HfNbO4 (101) [#123], 8.7 Å film / DFT-PBE / surface energy: 0.9 J/m2
ordered GaAs0.5Sb0.5 (11-20) [#160], 10.4 Å film / PET-MAD-S 1.6 (machine-learned potential) / surface energy: 0.6 J/m2
Mn3Pt (0001) [#194], 8.0 Å film / revPBE (remark: doubtful: it includes the strain energy of another functional's geometry) / surface energy: 2.5 J/m2
RhCo [P-6m2], (11-20) surface, 6.6 Å film / PET-OMat-S (machine-learned potential) / surface energy: 2.4 J/m2
ordered W0.5Mo0.5Si2 (101) [#123], 8.9 Å film / PW91 (remark: doubtful: it includes the strain energy of another functional's geometry) / surface energy: 2.1 J/m2
AuIn (110) [#123], 7.8 Å film / revPBE+D3(BJ) (remark: doubtful: it includes the strain energy of another functional's geometry) / surface energy: 1.0 J/m2
alpha-quartz SiO2 [P3221], (10-10) surface, 11.4 Å film / revPBE+D3(BJ) (remark: doubtful: it includes the strain energy of another functional's geometry) / surface energy: 2.6 J/m2 [measured: surface energy = 1.03 J/m² (quartz, single crystal, (10-10) face, fracture surface energy)]
Pb3S2Se (110) [#139], 9.0 Å film / MACE-MPA-0 (machine-learned potential) / surface energy: 0.2 J/m2
BaSrHgAs2 [P3m1], (11-20) surface, 4.6 Å film / SevenNet-l3i5 (machine-learned potential) / surface energy: 0.3 J/m2
IrPdSi2 (100) [#31], 8.7 Å film / DFT-PBEsol / surface energy: 2.1 J/m2
IrSnO4 [Cmmm], (100) surface, 6.6 Å film / SevenNet-l3i5 (machine-learned potential) / surface energy: 1.2 J/m2
gamma-caesium lead bromide (010), 7.0 Å film / DFT-PBE / surface energy: 0.1 J/m2
CsHgSe3Y (110) [#63], 12.2 Å film / DFT-PBEsol / surface energy: 0.4 J/m2
pyrite-type SnO2 [Pa-3], (001) surface, 5.1 Å film / rigid-ion Morse (force field) / surface energy: 2.1 J/m2
CoNi2Si6 (100) [#139], 3.8 Å film / DFT-PBEsol / surface energy: 1.7 J/m2
D023-Ga3Zr (100) [#139], 8.0 Å film / WC (remark: doubtful: it includes the strain energy of another functional's geometry) / surface energy: 1.5 J/m2
NiPtGeSi [Pmn21], (100) surface, 3.6 Å film / DFT-PBEsol / surface energy: 1.4 J/m2
MgCd2Te3 [P3m1], (11-20) surface, 4.6 Å film / PBE+D3(BJ) (remark: doubtful: it includes the strain energy of another functional's geometry) / surface energy: 0.4 J/m2
FeMnNi (11-20) [#156], 4.9 Å film / SevenNet-l3i5 (machine-learned potential) / surface energy: 2.2 J/m2
PdPtSi2 (010) [#11], 5.3 Å film / PET-MAD-S 1.6 (machine-learned potential) / surface energy: 1.5 J/m2
cubic potassium tetrahydridoborate (110) [#216], 11.9 Å film / PET-MAD-S 1.6 (machine-learned potential) / surface energy: 0.3 J/m2
SnSiO4 [P21/c], (010) surface, 9.1 Å film / DFT-PBEsol / surface energy: 1.1 J/m2
HfZr2CN2 [Imm2], (010) surface, 9.1 Å film / DFT-PBE (remark: doubtful: it includes the strain energy of another functional's geometry) / surface energy: 1.5 J/m2
Ti2GaAl [Pmmm], (110) surface, 4.6 Å film / DFT-PBE / surface energy: 1.7 J/m2